Computed values

Formula, Method, Remark, Rate per path of hopping along the step's foot (25 °C) [s⁻¹], Rate per path of hopping along the step's foot (100 °C) [s⁻¹], Rate per path of hopping along the step's foot (250 °C) [s⁻¹], Rate per path of hopping along the step's foot (400 °C) [s⁻¹]
"a single Rh adatom at a B step (with a triangular microfacet), with In in every second site of its edge, of Rh(111)", transition-state theory on r2SCAN+rVV10 with PBEsol's prefactor, "this method missed its lab check on barriers; the adatom is metastable, as it's lower once it enters or rearranges the surface; the slab's magnetism may be an artefact; the added element's arrangement is assumed", 2.7, 660, 360000, 1.2e+07
isolated Cu adatom at an W-alloyed B-type step edge on Cu(111) (W in alternate edge sites), transition-state theory on PBEsol, "the same calculation in r2SCAN+rVV10 missed its lab check on barriers; the adatom is partly embedded, or the surface buckles under it; the added element's arrangement is assumed", 1700, 130000, 1.8e+07, 2.8e+08